Computed values

According to band alignment in DD-RSH-CAM (as a correction to r2SCAN), the (10-10) surface of InGa15N16 (space group P3m1) (against: water) has a CBM energy above the H⁺/H₂ level at pH 7 (DD-RSH-CAM) of 0.88 eV, an energy of the water oxidation level at pH 7 relative to the DD-RSH-CAM valence band maximum of 1.27 eV and a limiting overpotential available for photocatalytic splitting of neutral water from DD-RSH-CAM of 0.88 eV.